Calculated properties

- Ba2Cu2Ga(0001) surface (R-3m, rhombohedral): r2SCAN meta-GGA (remark: on (0001), with the saddle 0.05 eV below the gas) barrier to splitting gaseous H2 in r2SCAN 0 eV
- NaTlBi (C2/m), (001) surface: r2SCAN meta-GGA (remark: on (001), next to Bi, Na and Tl) barrier to splitting gaseous H2 in r2SCAN 1.653 eV, energy of H2's fragments side by side in r2SCAN 1.23 eV, transition-state energy for splitting H2 in r2SCAN 1.65 eV
- Ca2AgAu2(011) surface (Immm, orthorhombic): r2SCAN meta-GGA (remark: on (011), next to Ag, Au and Ca) barrier to splitting gaseous H2 in r2SCAN 0.381 eV, barrier to splitting adsorbed H2 in r2SCAN 0.45 eV, transition-state energy for splitting H2 in r2SCAN 0.38 eV, energy of H2's fragments side by side in r2SCAN -0.12 eV
- kesterite CZTSe(101) surface (I-4, tetragonal): r2SCAN meta-GGA (remark: on the Cu side of (101), next to Cu) barrier to splitting gaseous H2 in r2SCAN 0.827 eV, energy of H2's fragments side by side in r2SCAN 0.75 eV, transition-state energy for splitting H2 in r2SCAN 0.83 eV
- Zn3BeS4 (I-42m), (102) surface: r2SCAN meta-GGA (remark: on (102), next to S and Zn) barrier to splitting gaseous H2 in r2SCAN 1.069 eV, barrier to splitting adsorbed H2 in r2SCAN 1.14 eV, transition-state energy for splitting H2 in r2SCAN 1.07 eV, energy of H2's fragments side by side in r2SCAN 0.84 eV
- NaZnAs(100) surface (P4/nmm, tetragonal): r2SCAN meta-GGA (remark: on (100), next to As and Zn) barrier to splitting gaseous H2 in r2SCAN 0.87 eV, barrier to splitting adsorbed H2 in r2SCAN 0.94 eV, transition-state energy for splitting H2 in r2SCAN 0.87 eV
- InAlN2(110) surface (I-42d, tetragonal): the study of a molecule's splitting in DFT (r2SCAN, on a path from the gas that only a learned potential relaxed) (remark: on (110)) barrier to splitting gaseous H2 in r2SCAN 0 eV
- MgHg3Se4(100) surface (P-43m, cubic): r2SCAN meta-GGA (remark: on (100), next to Hg and Se) barrier to splitting gaseous H2 in r2SCAN 1.42 eV, energy of H2's fragments side by side in r2SCAN 0.55 eV, transition-state energy for splitting H2 in r2SCAN 1.42 eV